DFT results

| Crystal | System | Method | Remark | Result |
|---|---|---|---|---|
| Mo(C<sub>6</sub>H<sub>6</sub>)<sub>2</sub>/MoSi<sub>2</sub>(10-11) (hexagonal phase, Si termination) | - | optB88-vdW//rev-vdW-DF2 | the same calculation in rev-vdW-DF2 missed its lab check on binding energies | harmonic free energy of adsorption at 10 Pa (200 °C) -0.07 eV; harmonic free energy of adsorption at 10 Pa (300 °C) 0.17 eV; harmonic free energy of adsorption at 10 Pa (400 °C) 0.42 eV |
| glassy InGaZnO<sub>4</sub> | O atom (neighbours Ga at 1.92 Å (which has 4 O), Ga at 1.94 Å (4 O), Zn at 1.99 Å (5 O), In at 2.28 Å (6 O); 2.47 Å from the defect) at an O vacancy (charge +2; the missing O was bonded to 2 In and 1 Ga; nearest metals Ga at 2.4 Å, In at 2.5 Å, In at 2.5 Å, Ga at 3.0 Å and Zn at 3.1 Å) | DFT-r2SCAN | such values missed their lab check; a learned potential made the glass | quadrupole coupling C_Q of ¹⁷O -2.74 MHz; field-gradient asymmetry η 0.84 |
| ZrF<sub>4</sub> + AlH(CH<sub>3</sub>)<sub>2</sub> → ZrHF<sub>3</sub> + Al(CH<sub>3</sub>)<sub>2</sub>F (gas-phase ligand exchange) | - | ωB97X-D3(BJ) | - | reaction entropy at 298 K and 1 bar 13.6 J/(mol K); zero-point contribution to the reaction enthalpy 0.7 kJ/mol |
| bare C54-TiSi2(001) | surface Ti atom (bonded to 8 Si, and to O of the adsorbate; 0.1 Å above the adsorbate-free surface's top heavy atom; one of 2 alike) beside reacted MoO2Cl2 (split into ClMoO2 (on Si and Ti) and Cl (on Ti)), coverage 0.64 per nm² | r²SCAN ΔSCF on r²SCAN+rVV10 geometries | its lab check passed, but had no case like this; the thin slab distorts; the surface is metastable, as it has a lower form; its calibration, in a metal, may not carry over; other products may be lower | core-level Ti 2p3/2 binding energy (from the Fermi level, calibrated to one measured line) 454.21 eV |
| interstitial H in amorphous In-Ga-Zn oxide (In:Ga:Zn = 1:3:6) | 154-atom sample no. 8 | DD-PBE0 + transition-state theory with r²SCAN prefactors | a learned potential made the glass; the activation energy is too high, to judge by measurements | activation energy of the defect's diffusivity (charge +1, 100 to 400 °C) 1.22 eV; log10 of the diffusivity's Arrhenius prefactor in cm²/s (charge +1, 100 to 400 °C) -1.1 |
| β-ZrF<sub>4</sub>(100) with one ZrF<sub>4</sub> adunit | reaction Zr* + F* + H(Me2amd)(g) → Zr(Me2amd)* + HF(g) (Me2amd = N,N'-dimethylacetamidinate) at the added Zr atom (originally bonded to 6 F), 1.54 nm² surface cell | rev-vdW-DF2//r²SCAN+rVV10 | not checked against measurements | reaction energy of the ligand's uptake -0.38 eV |
| the gas-phase ion-pair formation e⁻ + MeCp → C6H6⁺ (SMILES CC1=CC=C[C]1) + H⁻ + e⁻ | parent molecule: methylcyclopentadienyl radical | B2GP-PLYP-D3(BJ)//ωB97X-D3(BJ) | not checked against measurements; a ground state's spin is unsure | thermochemical threshold energy at 0 K 12.32 eV |
| zincblende aluminium arsenide | Al-site Sb | DD-RSH-CAM | - | distance from the Sb atom to its nearest neighbour, As (charge +2) 2.59 Å; displacement of the Sb atom from the lattice site (charge +2) 0.05 Å; distance from the Sb atom to its nearest neighbour, As (charge +1) 2.64 Å; displacement of the Sb atom from the lattice site (charge +1) 0.06 Å; distance from the Sb atom to its nearest neighbour, As (charge 0) 2.66 Å; displacement of the Sb atom from the lattice site (charge 0) 0.51 Å |